{"formula": "barium scandium zinc germanide BaScZn2Ge2", "sg": "P-3m1, trigonal", "xc": "r2SCAN meta-GGA", "resistivity from phonons at 300 K (in the basal plane) [μΩ cm]": 65.64, "resistivity from phonons at 300 K (along c) [μΩ cm]": 195.8, "electron-phonon coupling constant λ": 0.727, "electrons' mean free path at 300 K [nm]": 2.743}